formula  symmetry  functional  modulus of elasticity in shear [GPa]  Young's modulus E [GPa]
SrCuZnGaS4  Cc  DFT-r2SCAN  30  76
AcGe3Os  Pm-3n  DFT-r2SCAN  25  70